## Cu₂PuBr₈ [C2/m]
r2SCAN+U+rVV10 results
nearest neighbours (Cu–Br): 2.37 Å
nearest neighbours (Br–Br): 2.40 Å
nearest neighbours (Pu–Br): 2.75 Å